Computed values

Within DFT-PBE, a neutral copper interstitial defect in MgZn$_{3}$O$_{4}$ (P$\bar{4}$3m, No. 215) (32-atom host supercell, chemical potentials taken from the elemental phases) (remark: doubtful) is found to have an E$_{form}$ of 3.2 eV.

A neutral C vacancy in Ti2GaC MAX phase (P63/mmc) (32-atom cell, from the pure elements) was studied in vdW-DF-cx (remark: doubtful: it includes the strain energy of another functional's geometry), where its E$_{form}$ equals 3.3 eV.

Within DFT (r2SCAN), neutral niobium on the titanium site (site 1 of 2) in HfNbTi$_{2}$O$_{8}$ (P1, No. 1) (36-atom host supercell, chemical potentials taken from the elemental phases) (remark: doubtful: it includes the strain energy of another functional's geometry) is found to have an E$_{form}$ of 1.8 eV.

Within DFT-PBE, a neutral B interstitial in Nb3C2I (P-3m1) (24-atom cell, from the pure elements) (remark: doubtful: it includes the strain energy of another functional's geometry) is found to have an E$_{form}$ of 2.2 eV.

A neutral arsenic self-interstitial in YCuAs$_{2}$ (P4/nmm, No. 129) (32-atom host supercell, chemical potentials taken from the elemental phases) was studied in DFT-PBEsol, where its E$_{form}$ equals 3.2 eV.

Within MACE-MPA-0 (machine-learned potential), a neutral oxygen vacancy (next to 1 Al and 2 Si) in Ga$_{2}$Al$_{2}$SiO$_{8}$ (C2/m, No. 12) (39-atom host supercell, chemical potentials taken from the elemental phases) is found to have an E$_{form}$ of 6.2 eV.

Within DFT (r2SCAN), a neutral Ge vacancy (next to 1 Ge and 3 Sn) in Sn3Ge3Si4 (Cm) (30-atom cell, from the pure elements) (remark: doubtful: it includes the strain energy of another functional's geometry) is found to have an E$_{form}$ of 1.9 eV.

Within PET-OMat-S (machine-learned potential), a neutral chlorine vacancy in LuBi$_{2}$O$_{4}$Cl (P4/mmm, No. 123) (32-atom host supercell, chemical potentials taken from the elemental phases) is found to have an E$_{form}$ of 3.0 eV.